Calculated properties

Compound & System & Functional & Remark & Result \\
\hline
transfer of the cyclic C(CHCH$_3$)CHCHCHCHCH ligand from adsorbed Ru(cyclo[C(CHCH$_3$)CHCHCHCHCH])(CH$_2$CHCHCH$_2$) to the Ru(0001) surface, giving Ru(CH$_2$CHCHCH$_2$)* and cyclo[C(CHCH$_3$)CHCHCHCHCH]* & - & rev-vdW-DF2 & this method puts whole depositions too far uphill & reaction energy (each species adsorbed separately) -0.41 eV \\
conversion of an adsorbed C5 ring to adsorbed CCCCC on Mo(110) & ring-C5: a ring of bare carbon atoms & optB88-vdW//rev-vdW-DF2 & not checked against measurements & reaction energy (each species adsorbed separately) -1.29 eV \\
CH$_2$C(O)O* → CHC(O)O* + H* on Ir(211) & - & RPBE//rev-vdW-DF2 & not checked against measurements & reaction energy (each species adsorbed separately) -0.01 eV \\
clean W(110) surface & reaction Mo(CO)6 → Mo(CO)5* + CO* at a full inhibitor layer of butyl(dimethylamino)dimethylsilane (bound by SiMe2(nBu)(NMe2) → SiC8H20N* + ½ H2; 2.0 per nm²), less one molecule per cell,, lateral cell area: 1.48 nm² & r²SCAN+rVV10 & not checked against measurements & reaction energy (from the separated reactants to the adsorbed products) -5.74 eV \\
α-cristobalite SiO2(101) with 4.9 single silanols per nm² & etch step (*O)Si(CH3)3 + HF(g) + NH3(g) → *OH + NH3(g) + SiF(CH3)3(g) (HF breaking the last Si-O back bond, with NH3 as the proton's relay), 1.63 nm² cell & RPBE//r²SCAN+rVV10 & not checked against measurements; other bonds change too & reaction energy (from the separated reactants to the separated products) -0.53 eV; reaction energy (from the separated reactants to the adsorbed products, before desorption) -0.65 eV; desorption energy of both gaseous products 0.12 eV \\